formula & symmetry & method & result \\
\hline
Pu$_3$AuNa$_4$S$_8$ & #12 & DFT-r2SCAN & magnetization 0.43 T; electron spin polarisation at ε$_F$ 19 % \\
Mn6Ge2P & P-62m & DFT-r2SCAN & magnetization 1.72 T; electron spin polarisation at ε$_F$ -16 % \\
CuNi$_3$Zr$_4$ & #25 & DFT-r2SCAN & magnetization 0.032 T; electron spin polarisation at ε$_F$ 9 % \\
LiPuS2 & R-3m & DFT-r2SCAN & magnetization 0.68 T \\
Cu$_3$Rh$_4$Ge & #139 & DFT-r2SCAN & magnetization 0.20 T; electron spin polarisation at ε$_F$ -41 % \\
PaSc$_2$K$_2$S$_6$ & #12 & r2SCAN+rVV10 & magnetization 0.041 T \\
SnNi$_6$TeSe & #107 & DFT-r2SCAN & magnetization 0.024 T; electron spin polarisation at ε$_F$ 19 % \\
NiIr2Cu & P4mm & DFT-r2SCAN & magnetization 0.12 T; electron spin polarisation at ε$_F$ -17 % \\
GaPtRuFe & #216 & DFT-r2SCAN & magnetization 0.95 T; electron spin polarisation at ε$_F$ -31 % \\
Y2Co3Al & P63/mmc & DFT-r2SCAN & magnetization 0.46 T; electron spin polarisation at ε$_F$ -57 % \\
UInFeSe$_3$ & #63 & r2SCAN+rVV10 & magnetization 0.076 T; electron spin polarisation at ε$_F$ -100 % \\
CoGdCsO$_3$ & #63 & r2SCAN+U & magnetization 0.42 T \\